HSE06+D3(BJ)//r2SCAN+rVV10 gives Ag_4 cluster on monolayer WSe₂ (adsorption only, no surface reaction) (remark: the same calculation in r2SCAN+rVV10 missed its lab check; the flat form may be barely stable, or a saddle) an energy of the heaped or upright form less the flat-lying form of -0.08 eV.
r2SCAN+rVV10 gives Au_5 adsorbed on F-covered α-cristobalite SiO₂(101) (4.9 F/nm²) (adsorption only, no surface reaction) (remark: this method missed its lab check; the flat form isn't level) an energy of the heaped or upright form less the flat-lying form of 0.02 eV.